First-principles data

Nd2Co3Al9 (Cmcm, no. 63)
functional: r²SCAN
bulk modulus: 114 GPa

SrAlSiN3 (Pmc21, no. 26)
functional: r²SCAN
crystal density: 4.18 g/cm^3
E_compound − E_competing phases: 18 meV/atom
atomization energy per atom: 5.52 eV/atom
experiment: SrAlSiN3 (orthorhombic, Cmc21): density = 4.145 g/cm³ (calculated from X-ray cell)